Nb2Ni in Fmmm | r²SCAN | formation energy: -0.10 eV per atom
FeGe₄S₂Te₃ in #8 | r²SCAN (remark: doubtful: it includes the strain energy of another functional's geometry) | formation energy: 0.00 eV per atom
ZnBeSe₂ in #9 | GW (G₀W₀@r2SCAN) | calculated E_gap: 3.82 eV
Ru₄Zr₂HfGe₄ in #71 | PET-OMat-S (machine-learned potential) (remark: without LO-TO splitting) | highest-frequency Γ mode without LO–TO splitting: 296 cm-1